thermal ALD of Ru on Ru(10$\bar{1}$5) using (ethylbenzene)(1,3-cyclohexadiene)Ru(0) followed by N$_{2}$H$_{4}$, doses: 10 Pa for 2 s then 100 Pa for 10 s, with 5 s purges, PhEt: ethylbenzene, chd: 1,3-cyclohexadiene by a mean-field microkinetic model on r2SCAN+rVV10//rev-vdW-DF2 (worse than guessing on published processes) (remark: this model missed its lab check; every site acts as a step edge in the model; the precursor already loosens a ligand as it lands; the model has no sink for the precursor's carbon, so any that stays limits growth; self-limited growth, with solid C favoured; growth that counts as self-limited may still rise with the dose) -> net number of Ru atoms deposited per unit area per cycle at 200 °C 0.46 atoms/nm², net number of Ru atoms deposited per unit area per cycle at 400 °C 21 atoms/nm²